We ran PBEsol+DMFT on MnRuNiGa (F-43m) and found that its largest long-lived d-shell local moment in the paramagnetic state is 3.442 μ_B and its maximum equal-time d-shell moment is 3.632 μ_B.

When a substitutional beryllium impurity at the silicon site in Fe5Si3 (P63/mcm, no. 193) (1-in-12 replacement) is calculated with PBEsol+DMFT, the largest long-lived d-shell local moment in the paramagnetic state is 1.410 μ_B and the maximum equal-time d-shell moment is 2.167 μ_B.

We ran PBEsol+DMFT on a substitutional scandium impurity at the iron site in Heusler FeCo2Ga (1-in-8 replacement) and found that its largest long-lived d-shell local moment in the paramagnetic state is 2.582 μ_B and its maximum equal-time d-shell moment is 2.788 μ_B.

When the (11-20) surface of Cr2MoVN4 (P-6m2) (4.1 Å film) is calculated with PBEsol+DMFT (remark: doubtful: the result may owe much to the strain of another method's geometry), the largest long-lived d-shell local moment in the paramagnetic state is 2.122 μ_B and the maximum equal-time d-shell moment is 2.754 μ_B.

When the (100) face of Ni5Sn (Cmmm, no. 65) (3.7 Å thin film) is calculated with PBEsol+DMFT, the largest long-lived d-shell local moment in the paramagnetic state is 0.399 μ_B, the maximum equal-time d-shell moment is 1.022 μ_B and the quasiparticle mass renormalisation is 2.694.

When a substitutional cadmium impurity at the cobalt site in L21 NbCo2Al (Cd doping level: 12.5%) is calculated with PBEsol+DMFT, the largest long-lived d-shell local moment in the paramagnetic state is 0.708 μ_B and the maximum equal-time d-shell moment is 1.722 μ_B.

We ran PBEsol+DMFT on Y2Co2IrRh (C2/m, no. 12) (remark: not the ground state) and found that its largest long-lived d-shell local moment in the paramagnetic state is 0.442 μ_B, its maximum equal-time d-shell moment is 1.534 μ_B and its quasiparticle mass renormalisation is 1.564.

When the (001) face of HfZr2Cr2N5 (C2/m, no. 12) (9.8 Å thin film) is calculated with PBEsol+DMFT, the largest long-lived d-shell local moment in the paramagnetic state is 3.324 μ_B and the maximum equal-time d-shell moment is 3.555 μ_B.

We ran PBEsol+DMFT on Fe3Co3Pt (I4mm, no. 107) (remark: doubtful: the cells may differ in a second way, such as a distortion that only some of them made, so their differences needn't come from the stated change) and found that its largest long-lived d-shell local moment in the paramagnetic state is 2.517 μ_B and its maximum equal-time d-shell moment is 2.763 μ_B.

We ran PBEsol+DMFT on a neutral iron-on-gallium antisite defect (site 2 of 2) in Fe2GaAl (Pm-3m, no. 221) (32-atom simulation cell) and found that its largest long-lived d-shell local moment in the paramagnetic state is 2.446 μ_B and its maximum equal-time d-shell moment is 2.705 μ_B.

When VSnS4 (Imma, no. 74) is calculated with PBEsol+DMFT, the largest long-lived d-shell local moment in the paramagnetic state is 0.905 μ_B, the maximum equal-time d-shell moment is 1.912 μ_B and the quasiparticle mass renormalisation is 1.762.

We ran PBEsol+DMFT on a substitutional zinc impurity at the silicon site in Fe2GaSi (P4/mmm, no. 123) (1-in-8 replacement) and found that its largest long-lived d-shell local moment in the paramagnetic state is 0.386 μ_B and its maximum equal-time d-shell moment is 1.692 μ_B.

When a (110) surface slab of VFe2Pt3 (t_film ≈ 8 Å, surface ∥ parent {110}_tet, Os replacing the outermost Fe) is calculated with PBEsol+DMFT, the largest long-lived d-shell local moment in the paramagnetic state is 2.101 μ_B and the maximum equal-time d-shell moment is 2.535 μ_B.

We ran PBEsol+DMFT on the (010) face of Pt5Ni (Cmmm, no. 65) (5.8 Å thin film) and found that its largest long-lived d-shell local moment in the paramagnetic state is 0.564 μ_B, its maximum equal-time d-shell moment is 1.058 μ_B and its quasiparticle mass renormalisation is 1.437.

When a neutral platinum-on-gallium antisite defect (site 1 of 3) in Y2RuPt3Ga4 (P-4m2, no. 115) (30-atom simulation cell) is calculated with PBEsol+DMFT, the largest long-lived d-shell local moment in the paramagnetic state is 0.059 μ_B and the maximum equal-time d-shell moment is 1.445 μ_B.

We ran PBEsol+DMFT on a substitutional vanadium impurity at the tantalum site (next to 12 Co and 4 Ta) in TiTa3Co8 (P-4m2, no. 115) (1-in-6 replacement) and found that its largest long-lived d-shell local moment in the paramagnetic state is 0.958 μ_B and its maximum equal-time d-shell moment is 2.126 μ_B.

When a substitutional gallium impurity at the aluminum site in FeAl (Pm-3m, no. 221) (1-in-16 replacement) is calculated with PBEsol+DMFT, the largest long-lived d-shell local moment in the paramagnetic state is 0.968 μ_B and the maximum equal-time d-shell moment is 1.895 μ_B.

We ran PBEsol+DMFT on Mn7FeB8 (Cm, no. 8) and found that its largest long-lived d-shell local moment in the paramagnetic state is 1.222 μ_B and its maximum equal-time d-shell moment is 2.196 μ_B.

When LaHfCo10 (Pmmm, no. 47) is calculated with PBEsol+DMFT, the largest long-lived d-shell local moment in the paramagnetic state is 0.917 μ_B and the maximum equal-time d-shell moment is 1.658 μ_B.

When Fe2HfSi2 (Pbcm, no. 57) is calculated with PBEsol+DMFT, the largest long-lived d-shell local moment in the paramagnetic state is 0.648 μ_B, the maximum equal-time d-shell moment is 1.800 μ_B and the quasiparticle mass renormalisation is 1.873.

We ran PBEsol+DMFT on Hf6NiGa2 (P-62m, no. 189) and found that its largest long-lived d-shell local moment in the paramagnetic state is 0.030 μ_B and its maximum equal-time d-shell moment is 1.068 μ_B.

We ran PBEsol+DMFT on the neutral oxygen vacancy in SrRuAlO6 (P312, no. 149) (27-atom simulation cell) and found that its largest long-lived d-shell local moment in the paramagnetic state is 1.310 μ_B and its maximum equal-time d-shell moment is 1.997 μ_B.

When CrMn2Ga (Fm-3m, no. 225) is calculated with PBEsol+DMFT, the largest long-lived d-shell local moment in the paramagnetic state is 0.746 μ_B and the maximum equal-time d-shell moment is 2.140 μ_B.

When a substitutional lutetium impurity at the lanthanum site in LiLa2FeO6 (R-3, no. 148) (Lu doping level: 12.5%) is calculated with PBEsol+DMFT (remark: not the ground state), the largest long-lived d-shell local moment in the paramagnetic state is 2.835 μ_B and the maximum equal-time d-shell moment is 3.102 μ_B.

We ran PBEsol+DMFT on ScNbP (Pnma, no. 62) and found that its largest long-lived d-shell local moment in the paramagnetic state is 0.093 μ_B, its maximum equal-time d-shell moment is 1.722 μ_B and its quasiparticle mass renormalisation is 1.054.

When a substitutional iron impurity at the ruthenium site in MnRuNiAl (F-43m, no. 216) (1-in-8 replacement) is calculated with PBEsol+DMFT, the largest long-lived d-shell local moment in the paramagnetic state is 3.364 μ_B and the maximum equal-time d-shell moment is 3.570 μ_B.

When a substitutional iridium impurity at the cobalt site in MnCoGa2 (P4/mmm, no. 123) (1-in-8 replacement) is calculated with PBEsol+DMFT, the largest long-lived d-shell local moment in the paramagnetic state is 2.915 μ_B and the maximum equal-time d-shell moment is 3.223 μ_B.

We ran PBEsol+DMFT on TaNb3Fe12 (Im-3m) and found that its largest long-lived d-shell local moment in the paramagnetic state is 0.751 μ_B, its maximum equal-time d-shell moment is 1.904 μ_B and its quasiparticle mass renormalisation is 2.096.

We ran PBEsol+DMFT on Ti2Ni (Fd-3m, no. 227) and found that its largest long-lived d-shell local moment in the paramagnetic state is 0.271 μ_B and its maximum equal-time d-shell moment is 1.666 μ_B.

When a neutral I-on-Li antisite in LiNi2IO6 (R3) (40-atom cell) is calculated with PBEsol+DMFT, the largest long-lived d-shell local moment in the paramagnetic state is 1.810 μ_B and the maximum equal-time d-shell moment is 1.892 μ_B.

We ran PBEsol+DMFT on a substitutional magnesium impurity at the silver site (5-fold site) in Ag2Cr2O7 (P-1, no. 2) (1-in-8 replacement) and found that its largest long-lived d-shell local moment in the paramagnetic state is 0.838 μ_B and its maximum equal-time d-shell moment is 1.825 μ_B.

When the (101) surface of ZrCr2Al4 (I4/mmm) (3.9 Å film) is calculated with PBEsol+DMFT, the largest long-lived d-shell local moment in the paramagnetic state is 0.358 μ_B, the maximum equal-time d-shell moment is 2.015 μ_B and the quasiparticle mass renormalisation is 1.258.